First-principles data

Task: estimate the r²SCAN result for a free-standing 0.64 nm thick (110) film of Nb3Al [Pm-3n] (7 atomic layers, both faces Nb-terminated and cut 0.92 Å above the next Al layer, 300 K, current along [001], by projection on atomic spheres).
Answer: layer-resolved ballistic conductance fraction (layer 1 from the top, Nb plane) 27.3 %, layer-resolved ballistic conductance fraction (layer 2 from the top, Al plane) 1.3 %, layer-resolved ballistic conductance fraction (layer 3 from the top, Nb plane) 16.4 % and layer-resolved ballistic conductance fraction (layer 4 from the top, Nb plane) 9.8 %

Q: What does r²SCAN give for a suspended (110)-oriented film, 3.11 nm in thickness, of copper dialuminide [I4/mcm] (29 atomic layers, Al termination on both faces, as-cut d12 = 1.35 Å to the subsurface Al layer, ordered O overlayer on the top face, coverage 4.9 atoms nm⁻², T = 300 K, I ∥ [001], atomic-sphere projection)?
A: The layer-resolved ballistic conductance fraction (layer 12 from the top, Al plane) is 1.7 %, the layer-resolved ballistic conductance fraction (layer 13 from the top, Al plane) is 3.3 %, the layer-resolved ballistic conductance fraction (layer 14 from the top, Al plane) is 1.7 %, the layer-resolved ballistic conductance fraction (layer 15 from the top, Cu plane) is 7.9 %, the layer-resolved ballistic conductance fraction (layer 16 from the top, Al plane) is 1.6 % and the layer-resolved ballistic conductance fraction (layer 17 from the top, Al plane) is 3.3 %.

Task: estimate the r²SCAN result for a suspended (010)-oriented film, 3 nm in thickness, of nickel monosilicide [Pnma] (18 layers of atoms, upper face decorated with ordered nitrogen adatoms (3.5 nm⁻²), J ∥ [100], T = 300 K, decomposed by projected weight in spheres around the atoms).
Answer: ballistic conductance projected onto layer 12 from the top (Ni + Si), normalized to the total 5.7 %, ballistic conductance projected onto layer 13 from the top (Ni + Si), normalized to the total 5.6 %, ballistic conductance projected onto layer 14 from the top (Ni + Si), normalized to the total 5.4 %, ballistic conductance projected onto layer 15 from the top (Ni + Si), normalized to the total 5.4 %, ballistic conductance projected onto layer 16 from the top (Ni + Si), normalized to the total 5.4 % and ballistic conductance projected onto layer 17 from the top (Ni + Si), normalized to the total 5.6 %